GGA-PBEsol predicts that Ta₃HgN in No. 63 (remark: without LO-TO splitting) has a highest Γ-point phonon frequency of 669 cm-1. GGA-PBEsol predicts that CsK₂RhO₂ in No. 139 (+2% biaxial strain in the (001) plane) has a maximum site-projected spin moment of 1.298 μ_B, a total energy per atom referenced to zero strain of 2.568 meV atom⁻¹ and a half-trace of the in-plane stress tensor (compression negative) of 0.935 GPa.